Simulation summary

Calculations on NaLiSrGeS₄ (space group #82) with r2SCAN0 (remark: doubtful: it includes the strain energy of another functional's geometry) yield an energy of mixing from Li2SrGeS4 and Na2SrGeS4 in the I-42m structure of -4.846 meV/atom.